crystal, symmetry, measured, functional, result
tetragonal LiCu2TaS4, "P-42m, #111", -, DFT-r2SCAN, mass per unit volume 4.03 g/cm³; formation energy with respect to competing phases 16 meV per atom; E_coh 4.57 eV per atom
La4Sb3H3, I-43d, -, "a learned potential, which relaxed it where DFT didn't", "volume V from ML-potential-only geometry optimization 22.24 Å³ per atom; ΔEf (MLIP-only relaxation) -0.941 eV per atom; E_hull (ML potential only, no DFT relaxation) 176 meV per atom"
tetragonal NbO2Br (niobium dioxide bromide), "P4/nmm, #129", -, r²SCAN+rVV10, DOS effective mass of electrons mde 1.23 m₀; lightest principal electron mass 0.29 m₀; interband spacing to the next-higher band at the electron band edge 0.64 eV; hole DOS mass 3.75 m₀; lowest hole effective mass in any crystal direction 1.02 m₀; VB1–VB2 splitting at the VBM 1.31 eV
hexagonal HfPd5, "P-62m, #189", -, DFT-r2SCAN, magnetic moment 0.0 Bohr magnetons per atom
MgPdAs, I4/mmm, -, DFT-r2SCAN, average volume per atom 18 Å³ per atom
cubic AgSn3P4 (110) surface, "Pm-3m, #221", -, DFT-PBEsol, surface energy σ 0.7 J/m2
tetragonal Li2BaTiSe4, "I-42m, #121", -, DFT-r2SCAN, average volume per atom 26 Å³ per atom
BaRe2O8, R3, -, DFT-r2SCAN, magnetic moment 0.0 Bohr magnetons per atom
tetragonal Sr3SiO5 (tristrontium silicate), "P4/ncc, #130", -, DFT-r2SCAN, enthalpy of formation -3.2 eV per atom
glaserite tripotassium sodium disulfate, -, density 2.7 g/cm³ (glaserite (aphthitalite)), r²SCAN+rVV10, mass per unit volume 2.68 g/cm³; formation energy with respect to competing phases 73 meV per atom; E_coh 4.35 eV per atom
LiMgAgSn, F-43m, -, DFT-r2SCAN, average volume per atom 19 Å³ per atom
cubic HgSc2S4, "Fd-3m, #227", -, DFT-r2SCAN, average volume per atom 22 Å³ per atom
trigonal Li2Pt3Cd7, "P-3m1, #164", -, DFT-r2SCAN, mass per unit volume 10.90 g/cm³; formation energy with respect to competing phases 30 meV per atom; E_coh 2.70 eV per atom; DOS(EF) 0.28 per eV per atom
orthorhombic KAg5Se, "Cmcm, #63", -, "r²SCAN+rVV10, from the Fermi surface", mean plasma frequency 3.77 eV
rhombohedral Pd3TlInS2, "R-3m, #166", -, DFT-r2SCAN, "lowest principal value of ρe-ph at 300 K from the r2SCAN functional 38.39 micro-ohm cm; resistivity anisotropy ρ_max/ρ_min (r2SCAN) 1.39; ρph(77 K) from Ziman's formula with r2SCAN 8.31 micro-ohm cm; temperature coefficient of resistivity (TCR) due to electron-phonon scattering at 300 K, calculated with r2SCAN 0.35 % per K; τ_Drude(300 K) 19.0 fs; intraband plasma energy at the r2SCAN level 2.46 eV"
rhombohedral Li15Cu8As6, "R-3m, #166", -, BEEF-vdW, enthalpy of formation -0.4 eV per atom